Compound	Symmetry	System	Functional	Remark	Total spin-up minus spin-down population of the Hf atoms [electrons]	Total spin-up minus spin-down population of the O atoms [electrons]	Total spin-up minus spin-down population of the Zr atoms [electrons]
polar orthorhombic HfO$_{2}$	Pca2$_{1}$	substitutional Zr impurity at the Hf site, charge state -1, total spin 1/2, approximate point group C1	DD-PBE0 on HSE06 geometries	the electron may be partly the host's own	0.22	0.32	0.46